Computed values

* TbNiSiH2 (P63/mmc), (10-12) surface, another cut, no spin: DFT-r2SCAN work function 3.81 eV
* triclinic Rb₁₂U₅IBr₃₆ (P1̄, no. 2): r2SCAN+U V/N 38.7 Å3/atom